Computed values

crystal; space group; system; method; q_Bader(In) for one atom 1.3 Å from the defect center [e]; q_Bader(In) for one atom 2.8 Å from the defect center [e]; q_Bader(As) for one atom 3.4 Å from the defect center [e]; q_Bader(In) for one atom 3.5 Å from the defect center [e]; q_Bader(Ga) for one atom 3.5 Å from the defect center [e]; q_Bader(As) for one atom 3.6 Å from the defect center [e]
CuAu-I ordered InGaAs2; P-4m2; Te on As's site next to a vacancy of As, In and Ga in alternate (001) planes (the real alloy is mostly random), charge +2; r2SCAN; 0.46; 0.54; -0.65; 0.70; 0.66; -0.69